Within PBEsol+DMFT, Nb2Co12P7 [P-6] is found to have a largest lasting moment of a d shell in the paramagnet of 0.382 μB and a largest instantaneous moment of a d shell of 1.739 μB. A lead-on-iron substitution in tetragonal diiron boride [I4/mcm, #140] (1 in 16) was studied in PBEsol+DMFT, where its largest lasting moment of a d shell in the paramagnet equals 1.412 μB and its largest instantaneous moment of a d shell equals 2.172 μB. A sheet of VTe3 [P21/m] (2 layers) was studied in PBEsol+DMFT, where its largest lasting moment of a d shell in the paramagnet equals 0.956 μB, its largest instantaneous moment of a d shell equals 2.088 μB and its mass enhancement of the quasiparticles equals 1.949. Within PBEsol+DMFT, a 2D form of Pd$_{5}$BiSe$_{2}$ [I4/mmm, #139] (2 layers) is found to have a largest lasting moment of a d shell in the paramagnet of 0.039 μB, a largest instantaneous moment of a d shell of 0.775 μB and a mass enhancement of the quasiparticles of 1.053. Within PBEsol+DMFT, MnNiZn$_{6}$ [P4/mmm, #123] is found to have a largest lasting moment of a d shell in the paramagnet of 2.495 μB and a largest instantaneous moment of a d shell of 2.852 μB. Sr2Ni2Sn2N [C2/m] was studied in PBEsol+DMFT, where its largest lasting moment of a d shell in the paramagnet equals 0.073 μB, its largest instantaneous moment of a d shell equals 1.035 μB and its mass enhancement of the quasiparticles equals 1.190. Within PBEsol+DMFT, a copper-on-chromium substitution in MgCrIn$_{5}$ [P4/mmm, #123] (1 in 4) is found to have a largest lasting moment of a d shell in the paramagnet of 3.754 μB and a largest instantaneous moment of a d shell of 3.934 μB. Within PBEsol+DMFT, MnFe$_{2}$Pt$_{2}$Ni$_{5}$ [P4mm, #99] is found to have a largest lasting moment of a d shell in the paramagnet of 3.318 μB and a largest instantaneous moment of a d shell of 3.520 μB. Within PBEsol+DMFT, Pb substituting for Si in Co2FeSi [Fm-3m] (1 in 8) is found to have a largest lasting moment of a d shell in the paramagnet of 2.528 μB and a largest instantaneous moment of a d shell of 2.727 μB. The (100) facet of lanthanum cobalt oxyphosphide [P4/nmm, #129] (3.9 Å film) was studied in PBEsol+DMFT, where its largest lasting moment of a d shell in the paramagnet equals 0.145 μB, its largest instantaneous moment of a d shell equals 1.393 μB and its mass enhancement of the quasiparticles equals 1.206. Al substituting for Zn in Ti2ZnN [P63/mmc] (1 in 8) was studied in PBEsol+DMFT, where its largest lasting moment of a d shell in the paramagnet equals 0.104 μB and its largest instantaneous moment of a d shell equals 1.574 μB. Within PBEsol+DMFT, Ta$_{2}$TiCr$_{3}$P$_{3}$ [Amm2, #38] is found to have a largest lasting moment of a d shell in the paramagnet of 0.187 μB, a largest instantaneous moment of a d shell of 1.872 μB and a mass enhancement of the quasiparticles of 1.165.